First-principles data

Li₁₃InNb₁₄O₂₈ (P3, no. 143)
functional: DFT (r2SCAN)
volume: 10 Å³/atom

InSi₂₃ (Pm-3n, no. 223), (100) surface
functional: DFT (r2SCAN)
surface energy: 1.1 J/m2

Ti6NiPd (P4mm)
functional: DFT (r2SCAN)
density: 5.96 g/cm³
energy above competing phases: 32 meV/atom
cohesive energy: 4.85 eV/atom
states at Fermi level: 0.91 per eV per atom

BaThSc₂PtGeN (P4/nmm, no. 129)
functional: DFT (r2SCAN)
surface energy of the lowest termination of the easiest face: 0.23 J/m²
work function of the lowest termination of the easiest face: 1.70 eV

Ti₂Al₃ (C2/m, no. 12)
functional: DFT (PBEsol)
calculated band gap: 0.0 eV

K₂CuAs (Cmcm, no. 63), Ni-on-Cu substitution
functional: r2SCAN, against HSE06's band edges
defect's donor level, below the conduction-band bottom: 1.45 eV
defect's acceptor level, above the valence-band top: 1.51 eV
defect's deepest level, from the nearer band edge: 0.41 eV
peak energy of the acceptor's emission: 1.19 eV
defect's classical barrier to capture: 1.41 eV

CdAl₄O₇ (C2/c, no. 15)
functional: hybrid DFT (HSE06)
calculated least direct gap: 4.92 eV

K₁₆Cd₈Te₁₅ (P1, no. 1)
functional: r2SCAN+rVV10
density: 3.89 g/cm³
energy above competing phases: 29 meV/atom
cohesive energy: 2.60 eV/atom

LaHfTaO₆ (Pna2₁, no. 33), (210) surface, against: SiC
functional: band alignment (HSE06, as a correction to r2SCAN)
remark: about 0.6 eV more on a face of like energy
barrier for holes from cubic SiC by HSE06: 0.57 eV
limiting barrier from cubic SiC by HSE06 at the most stable face: 0.57 eV

Pd₂SbTe₂ (P6₃/mmc, no. 194)
functional: DFT (r2SCAN)
density: 8.36 g/cm³
energy above competing phases: -7 meV/atom
cohesive energy: 3.44 eV/atom
states at Fermi level: 0.43 per eV per atom

GdAg₇HgSn₃Te₄Se₈ (P1, no. 1)
functional: DFT (r2SCAN)
remark: the magnetic order is undecided
net moment: 0.3 μB/atom

BaB₂C₅ (Amm2, no. 38)
functional: r2SCAN+rVV10
energy of formation: -0.2 eV/atom

NdInSbN (P63mc)
functional: hybrid DFT (HSE06)
remark: 4f levels left out
calculated band gap: 1.1 eV

NaSr4Ca10B5N15 (P4/m)
functional: DFT (r2SCAN)
remark: the magnetic order is undecided
largest atomic moment: 0.20 μB
magnetisation: 0.02 T
size of the spin polarisation at Fermi level: 94 %
lead of parallel spins over the best other order: 0.0 meV per magnetic atom

Nb₂InC MAX phase
functional: DFT (r2SCAN)
volume: 16 Å³/atom

CaGe2O5 (P-1), (110) surface
functional: DFT (r2SCAN)
surface energy: 0.7 J/m2